DFT results

Crystal; Space group; Case; Functional; Remark; Result
Si; -; carbon–vacancy pair (V_Si–C_Si), net spin 1 μB at charge +1 and 0 μB at charge 0; DD-r2SCAN; "the spin is unsure; may be a broken-symmetry spin state; such values missed their lab check"; emission width at 0 K (electron capture at charge +1) 0.06 eV
beta-Si3N4; P6_3/m, #176; defect pair of a nitrogen-site vacancy and a silicon-on-nitrogen antisite defect (V_N–Si_N), on the N site with 3 Si neighbours at a mean 1.73 Å and the N site with 3 Si neighbours at a mean 1.74 Å, net spin 0 μB at charge +2 and 1 μB at charge +1, in a metastable form at charge +2; r2SCAN meta-GGA; such values missed their lab check; emission width at 0 K (electron capture at charge +2) 0.58 eV
monoclinic HfO2; -; hafnium-site rhodium (Rh_Hf), net spin 1 μB at charge -2 and 0 μB at charge -3, in a metastable form at charge -2; HSE06 hybrid DFT; such values missed their lab check; emission width at 0 K (electron capture at charge -2) 0.47 eV
alpha-quartz SiO2; P3221; interstitial N, net spin 0 μB at charge +1 and 1 μB at charge 0; r2SCAN meta-GGA; such values missed their lab check; emission width at 0 K (electron capture at charge +1) 0.76 eV
4H-SiC; P63mc; interstitial Pt, net spin 0 μB at charge +2 and 1 μB at charge +1; HSE06 hybrid DFT; such values missed their lab check; emission width at 0 K (electron capture at charge +2) 0.29 eV